Calculated properties

compound  symmetry  system  theory  result
Sc5InN6  P2/m  +2% uniaxial strain along [010]  DFT (r2SCAN)  hole effective mass mh* harmonically averaged over directions 0.479 mₑ; E_strain 5.349 meV per atom; longitudinal stress in uniaxial tension (+) or compression (−) 7.287 GPa
PbGeSi4N8  R3m  -  rSCAN  calculated min. direct gap 1.419 eV